Computed values

With B2GP-PLYP-D3(BJ)//ωB97X-D3(BJ), we obtain for the gas-phase dissociative electron attachment e⁻ + IrO2Br2 → IrO2Br⁻ + Br (remark: not checked against measurements; spin-contaminated) a thermochemical threshold energy at 0 K of -1.79 eV. Calculations on the reaction MoO2Cl2 → MoO2Cl* + Cl* at a full inhibitor layer of 1,3-dimethylimidazol-2-ylidene (bound by IMe → C5H7N2* + ½ H2; 2.6 per nm²) on bare Mo(110) slab (1.54 nm² surface unit cell) with rev-vdW-DF2//r2SCAN+rVV10 (remark: not checked against measurements; an unconfirmed saddle; the inhibitors move aside, over an unknown barrier) yield a transition-state energy (relative to the separated reactants) of -1.30 eV and an activation barrier (from the adsorbed state) of 0.16 eV.